Simulation summary

When the (1 1 2) surface of Cu₂Sr₄O₇ (C2/m) is calculated with r²SCAN, the surface energy γ is 0.61 J m-2. We ran r²SCAN on the (1 1 0) surface of SnCdAg₂SeS₃ (Pc) and found that its surface energy γ is 0.28 J m-2. When the (1 1 1) surface of PdY (Cmcm) is calculated with r²SCAN, the surface energy γ is 1.12 J m-2. When the (111) surface of LaN2 (C2/c) is calculated with r²SCAN, the surface energy γ is 0.80 J m-2.